Computed values

Q: What does DFT-r2SCAN give for PdPbBr₆ [#166] (remark: doubtful)?
A: The ε_∞ (isotropic average) is 8.690 and the direction-averaged n(0) is 2.948.

Q: What does r2SCAN+D4 give for In₂Al₂P₃As [#42]?
A: The ε_∞ (isotropic average) is 8.710 and the direction-averaged n(0) is 2.951.